scalar-relativistic MP2 run on silicon–molybdenum neutral-atom pair in isolation, lowest electronic state found, spin-unrestricted (remark: unlike r2SCAN's) finished: net number of unpaired electrons at 1.6 Å = 2, net number of unpaired electrons at 1.8 Å = 2, net number of unpaired electrons at 2 Å = 0.00
PBEsol on r2SCAN geometries run on an extra Ru atom in organosilicate glass (SiCOH) with one methyl group to each Si, charge +2, Fermi level at mid-gap, mean over cells' lowest sites (remark: not checked against measurements; the glass is a bond-switching model; this method may prefer other sites) finished: dissolution energy relative to bulk Ru = 7.64 eV, solution energy referenced to the isolated Ru atom = -0.13 eV
B3LYP-D4/C-PCM with no outer waters run on [Au(SO4)(H2O)]⁻(aq), linear, singlet, ligand bound by 1 sulfuryl O; ligand, in any protonation state: sulfate finished: d(O–H) of the most positively charged hydrogen = 0.974 Å, vibrational ZPE = 110.4 kJ/mol, CN(Au) = 2
HSE06 run on trivalent Si center back-bonded to two Si atoms and one O atom near the interface of Si(001)/SiO2/Hf0.5Zr0.5O2, 0.6 Å into the Si from interface 1, the upper (001) face of Si against SiO2 (remark: one site in one model; one charge is only metastable; this method failed its lab check) finished: ε_vert(-1→0) − EV(Si) = 0.91 eV, relaxation energy after the vertical transition from charge -1 to 0 = 0.45 eV, mass-weighted atomic displacement on charge capture or emission, ΔQ (0/-1) = 2.6 amu^½ Å
r2SCAN run on monoclinic (P21/c) HfO2 with Be on 3.12% of the cation sites and compensating vacancies on 1.56% of the O sites, clamped to the polar phase's (001) plane at -2% biaxial strain, in its own lowest orientation, one quasi-random Hf31BeO63 cell (remark: not checked against measurements) finished: mean static dielectric constant at fixed strain = 16.6, static permittivity normal to the film at fixed strain, with its long axis along the film's normal and its twofold axis in the film's plane = 14.5, ε∞ (mean) = 4.51, lowest principal static κ at fixed strain = 14.0, ε2^S (static, ε1^S ≤ ε2^S ≤ ε3^S, principal values) = 17.8, largest principal static dielectric constant at fixed strain = 18.1
PBE0-D3(BJ)/SMD//B3LYP-D4 run on Si-O bond breaking by H2SO4 in the water-solvated Si(CH3)(OH)2-OSiH3 cluster model of a low-permittivity organosilicate, 3 further explicit waters, etchant at 1 mol/L, its parts already together, an alternative to the lowest path found, associative path (remark: this method missed its lab check) finished: free energy of activation ΔG_act (25 °C, max. rise from reactants or any prior minimum) = 81.6 kJ/mol
HSE06 run on tetragonal (P42/nmc) HfO2:Pb with Pb at a cation-site fraction of 6.25% and compensating V_O at an O-site fraction of 3.12%, stress-free, one quasi-random Hf30Pb2O62 cell (remark: not checked against measurements; the tetragonal cell is distorted, and is tetragonal only on average) finished: theoretical energy band gap (counting any defect levels) = 4.75 eV
r2SCAN run on a-In2O3, O atom (bonded to 4 In; 3.65 Å from the defect) (the higher in coupling of 2 such) at an O vacancy (charge +2; the missing O was bonded to 3 In; nearest metals In at 2.2 Å, In at 2.6 Å, In at 2.7 Å, In at 3.4 Å and In at 3.7 Å) (remark: such values missed their lab check; a learned potential made the glass; includes a lasting rearrangement of the glass) finished: ¹⁷O C_Q = -2.44 MHz, asymmetry parameter η of the electric field gradient tensor = 0.40
PBEsol run on polar orthorhombic (Pca21) HfO2 with Sc on 12.5% of the cation sites and F on 6.25% of the anion sites, stress-free, one quasi-random Hf28Sc4O60F4 cell, single domain, axis 1 the long one and 3 along the polarization as counted from fluorite (remark: not checked against measurements) finished: piezoelectric coefficient e33 = -1.13 C m⁻², piezoelectric coefficient e31 = -1.46 C m⁻², piezoelectric coefficient e32 = -1.35 C m⁻², piezoelectric coefficient e15 = -0.27 C m⁻², piezoelectric coefficient e24 = 0.54 C m⁻²
rev-vdW-DF2 run on hydroxylated m-HfO2(-111) surface (OH coverage: 2.3 nm⁻² terminal, 2.3 nm⁻² bridging), band of the O-H stretch of hydrogen-bonded OH bonded to two Hf (the lower in wavenumber of 2 such; one mode per cell) at the reacting site after the step O-H* + WF6 → O-WF5* + HF, 1.3 nm² cell (remark: the product may have lower forms) finished: mean bond distance of the stretching bonds = 0.999 Å
LDA run on polar orthorhombic (Pca21) HfO2 with Y on 6.25% of the cation sites and F on 3.12% of the anion sites, stress-free, one quasi-random Hf30Y2O62F2 cell finished: mean static dielectric constant at fixed strain = 20.7, static dielectric tensor component ε11 at fixed strain, with 1 along the long axis a = 18.6, ε22^S (static) = 22.6, clamped static relative permittivity along the polar axis c = 21.0
LAK on r2SCAN geometries run on amorphous In-Ga-Zn oxide (In:Ga:Zn = 2:1:3), O vacancy (charge +1; the missing O was bonded to 1 In, 1 Ga and 1 Zn; nearest metals Ga at 2.0 Å, Zn at 2.2 Å, In at 2.3 Å, In at 2.9 Å and Zn at 3.2 Å) (remark: not checked against measurements; a learned potential made the glass; this form is never the stable one in HSE06) finished: standard deviation of the complete electron paramagnetic resonance line shape from hyperfine coupling to indium, gallium and hydrogen nuclei = 68.4 mT, rms width of the whole ESR spectrum from In, Ga and H hyperfine coupling with the dominant nucleus omitted = 18.1 mT, participation ratio (PR) of the spin density as a fraction of a roughly 160-atom cell = 0.050
harmonic transition-state theory on rev-vdW-DF2 run on BHF(ads) → BH(ads) + F(ads) on the Ir(211) surface (remark: this method missed its lab check on barriers) finished: log10 of the forward rate constant in s⁻¹ at 200 °C = 2.8, log10 of the forward rate constant in s⁻¹ at 300 °C = 4.4, log10 of the forward rate constant in s⁻¹ at 400 °C = 5.5, log₁₀(k_−1/s⁻¹), reverse step, per site with θ = 1 for each reacting adsorbate, T = 300 °C = 3.5
optB88-vdW//rev-vdW-DF2 run on CH3O adsorbed on Ru/Si-terminated CsCl-type RuSi(110), 0.97 nm² cell (remark: not checked against measurements; the surface itself rearranges; at best metastable in rev-vdW-DF2; may be far too high, as forms that rebuild the surface were set aside) finished: average formation energy per adsorbate at a coverage of 10.3 nm⁻², relative to gas-phase CH4, H2O and H2 = 0.61 eV, average formation energy per adsorbate at a coverage of 11.3 nm⁻², relative to gas-phase CH4, H2O and H2 = 0.81 eV, average formation energy per adsorbate at a coverage of 12.3 nm⁻², relative to gas-phase CH4, H2O and H2 = 1.02 eV
CCSD(T)//ωB97X-D3(BJ) run on the gas-phase dissociation PClBr2 → PClBr + Br (remark: not checked against measurements) finished: dissociation energy at 0 K = 2.53 eV
HSE06 run on V_Se + V_Se (adjacent, same plane) in freestanding 1L MoSe2 (2H phase) (remark: not checked against measurements) finished: neutral defect formation energy relative to bulk Se = 5.65 eV, formation energy at q = 0 under molybdenum-rich conditions = 3.34 eV, formation energy at q = 0 under selenium-rich conditions = 5.65 eV
HSE06 on r2SCAN geometries run on amorphous In-Ga-Zn-O (In:Ga:Zn = 1:3:6), Zn atom (bonded to 4 O; 2.98 Å from the defect) at an O vacancy (charge +2; the missing O was bonded to 1 In and 2 Zn; nearest metals In at 2.1 Å, Zn at 2.3 Å, Zn at 3.0 Å, Ga at 3.3 Å and Zn at 3.4 Å) (remark: such values missed their lab check; a learned potential made the glass) finished: C_Q (e²qQ/h) of ⁶⁷Zn = 16.2 MHz
DLPNO-CCSD(T)/CBS//B3LYP-D4 plus ωB97M-V/SMD solvation with no outer waters run on conversion of aqueous [Pt(H2O)4]²⁺ to [Pt(C3H4N2)(OH)(H2O)2]⁺ by uptake of C3H3N2⁻ and loss of H2O, ligand, in any protonation state: imidazole (remark: the same calculation in ωB97M-V/SMD missed its lab check; the method's mean absolute error on like measurements is 9.5 log units) finished: log K for binding at 25 °C = 35.9
HSE06 ΔSCF on r2SCAN+rVV10 geometries run on clean Si0.5Ge0.5(100)-p(2×2) with buckled dimers, I atom (bonded to Si of the surface) of reacted SiH2I2 (split into H2ISi (on Ge and Si) and I (on Si)), coverage 0.82 per nm² (remark: its lab check passed, but had no case like this; one random arrangement of the alloy; other products may be lower) finished: I 3d5/2 binding energy (referenced to the vacuum level of the adsorbate-free surface, calibrated to one measured line) = 624.50 eV
RPBE on r2SCAN+rVV10 geometries run on short-circuited Ru(0001)/wurtzite AlN(0001)/Ru(0001) capacitor, 12 cation planes thick, hcp Ru strained to fit the film, abrupt single-domain model (remark: not checked against measurements; sensitive to the k-mesh) finished: out-of-plane electric field E_film (negative if opposed to the polarization P) = 0.7 MV/cm
DLPNO-CCSD(T)/CBS//B3LYP-D4 plus ωB97M-V/SMD solvation with no outer waters run on reaction of [Pd(H2O)4]²⁺ with C2H4NO2⁻ in water to give [Pd(C2H4NO2)(H2O)2]⁺ and 2 H2O, ligand, in any protonation state: glycinate (remark: the same calculation in ωB97M-V/SMD missed its lab check; the method's mean absolute error on like measurements is 9.5 log units; a structure keeps a stray imaginary mode) finished: log K for binding at 25 °C = 31.5
r2SCAN run on peroxide state of self-trapped holes (charge +2) in amorphous In-Zn oxide with cation ratio In:Zn = 1:5 (remark: a learned potential made the glass; not checked against measurements, and a related check on crystals missed) finished: std. dev. of the (+2/0) CTL over VBM sites = 0.18 eV, VBM-referenced (+2/0) transition level standard deviation over sites at the upper edge of the valence band = 0.13 eV
rev-vdW-DF2 run on Ti_Co defect 0.9 Å beneath the Co/Si-terminated (100) surface of CoSi (remark: this method missed its lab check on pure metals; the clean slab may be magnetic) finished: Ti_Co defect formation energy (μ_Ti from solid Ti, μ_Co from ferromagnetic bulk Co) = 0.04 eV
r2SCAN-D4//ωB97X-D3(BJ) run on gaseous Ta(OH)3, name: trihydroxotantalum (remark: not checked against measurements; the ion is at best metastable) finished: EA (adiabatic) = 0.07 eV, anion vertical detachment energy = 0.66 eV
r2SCAN-D4//ωB97X-D3(BJ) run on the gas-phase ligand exchange HfCl4 + AlH3 → HfHCl3 + AlH2Cl (remark: not checked against measurements) finished: enthalpy of reaction at 298 K = 37.6 kJ/mol
ωB97M-V//ωB97X-D3(BJ) run on insertion reaction SiCl(CH3)3 + SiH2 → CH3SiH2SiCl(CH3)CH3 in the gas phase finished: enthalpy of reaction at 298 K = -202.0 kJ/mol, ΔGr at 1 bar and 100 °C = -149.7 kJ/mol, ΔGr at 1 bar and 200 °C = -134.9 kJ/mol, ΔGr at 1 bar and 300 °C = -120.1 kJ/mol, ΔGr at 1 bar and 400 °C = -105.3 kJ/mol
ωB97M-V//ωB97X-D3(BJ) run on gas-phase formation of GeCl3OCH3 and HCl from GeCl4 and CH3OH by protonolysis (remark: this method missed its lab check on activation energies) finished: 298 K activation enthalpy for the singlet channel measured from the separated-reactant asymptote = 66.3 kJ/mol
r2SCAN + T-matrix and Boltzmann transport run on ZnInGaO4 in R3m, vacancy on O's site, ordered model, (3 Ga + 1 Zn)-coordinated O site, neutral, 1e20 defects/cm³, averaged over directions (remark: this method missed its lab check; the real, disordered material conducts heat much less well; probably a little high, from the phonon mesh; a lower structure may have been missed; this charge state may not be the stable one) finished: suppression of the phonon thermal conductivity at 300 K = 14 %, additional thermal resistivity at 300 K = 6.8 m K/kW
ωB97M-V//ωB97X-D3(BJ) run on gas-phase cleavage of the parent ion SiH2ClI⁺ into the fragment ion SiH2Cl⁺ and atomic I (remark: not checked against measurements) finished: dissociation energy at 0 K = 1.24 eV
r2SCAN+rVV10 run on Hf(NEtMe)4 adsorbed on a free monolayer of MoS2, coverage 0.72 per nm², intact finished: Bader charge on the adsorbate (net, positive for electron loss) = 0.04 e, vacuum level shift ΔE_vac due to adsorption = -0.26 eV
rev-vdW-DF2//r2SCAN+rVV10 run on α-cristobalite SiO2(101) with 4.9 single silanols per nm², reaction O-Hf(NEtMe)3* + O3 → O-Hf(NEtMe)2(NMeCHMe-OOOH)* (oxidant's insertion; following O-H* + Hf(NEtMe)4 → O-Hf(NEtMe)3* + HNEtMe; the grafted Hf is bonded to one O and one OH of the surface), 1.63 nm² cell (remark: not checked against measurements) finished: energy of reaction, from isolated reactants to product = -2.07 eV
r2SCAN+rVV10 run on amorphous SiBCN with 8% H (modelled as Si28B24N54C8H10), reaction Si-C + NH3 → Si-NH2 + H-C of one molecule with one Si-C bond, at the bond with the lowest transition state found (remark: barely checked against measurements; the glass is a bond-switching model; this glass's gap and easiest reactions may be those of defects; probably about 0.2 eV too low, to judge by coupled cluster on molecules; the attacked bond doesn't fully break) finished: activation energy Ea from the lowest-energy pre-reaction state at the bond = 1.42 eV